Calculated properties

crystal	system	theory	remark	quadrupole interaction constant C_Q of the ⁷¹Ga nucleus [MHz]	asymmetry parameter η of the electric field gradient tensor
a-InGaZnO$_{4}$ (cooling rate 270 K/ps)	Ga atom (bonded to 4 O; 3.50 Å from the defect) at interstitial H (charge -1; as a hydroxyl; nearest metals In at 2.5 Å, In at 2.5 Å, In at 2.8 Å, Zn at 2.8 Å and In at 3.0 Å)	DFT-r2SCAN	such values missed their lab check; a learned potential made the glass; metals trap two of the electrons, and in HSE06 such forms are almost never as stable as charge +1	27.6	0.43